{"compound": "Ti-doped tetragonal Hf₀.₂₅Zr₀.₇₅O₂ (P42/nmc) with 6.25% of the cation sites substituted", "system": "stress-free, one quasi-random Zr23Hf7Ti2O64 cell", "method": "r2SCAN+rVV10", "effective coordination number around Ti": 4.2, "mean bond distance of Ti to its bonded neighbours [Å]": 1.889, "effective coordination number around Zr": 6.5, "mean bond distance of Zr to its bonded neighbours [Å]": 2.145, "effective coordination number around Hf": 6.5, "mean bond distance of Hf to its bonded neighbours [Å]": 2.135}
{"compound": "perovskite phase of PbTiO₃", "system": "(110) film at 0% biaxial strain, space group P1", "method": "r2SCAN+rVV10", "remark": "not checked against measurements", "effective number of nearest neighbors around Ti": 4.9, "maximum displacement of titanium atoms from their ideal sites [Å]": 0.30, "maximum displacement of oxygen atoms from their ideal sites [Å]": 0.02}
{"compound": "a (001) superlattice of perovskite BaTiO3 and BaSnO3", "system": "2 and 2 cation planes in turn, stress-free, space group Amm2", "method": "r2SCAN+rVV10", "remark": "not checked against measurements", "effective number of nearest neighbors around Ti": 4.7, "maximum displacement of titanium atoms from their ideal sites [Å]": 0.21, "average Sn–ligand bond length [Å]": 2.055, "length of the shortest bond to any tin atom [Å]": 2.045, "effective number of nearest neighbors around Sn": 6, "maximum displacement of tin atoms from their ideal sites [Å]": 0.07}